Calculated properties

SCAN+rVV10 gives Ni$_{2}$CuSn (space group I4/mmm) ((001) plane strained biaxially by +2%) a N(E) within ~0.2 eV of E$_{F}$ of 0.570 states/eV per atom, an average v$_{F}$ of 5.256 10⁵ m/s, a strain energy per atom of 1.758 meV/atom and an average in-plane stress (tensile positive) of 0.128 GPa. r2SCAN+SOC predicts that Si$_{4}$GeSn$_{3}$ (space group P2) (uniaxial [001] strain of +2.4%, laterally clamped) has a N(E) within ~0.2 eV of E$_{F}$ of 0.017 states/eV per atom, a strain energy per atom of 4.908 meV/atom and an axial stress under uniaxial loading (tensile positive) of 2.573 GPa.